Calculated properties

According to rVV10, C26H20N2O4Te4 (C2/c) (remark: without LO-TO splitting) has a top zone-centre optical mode of 3086 cm^-1.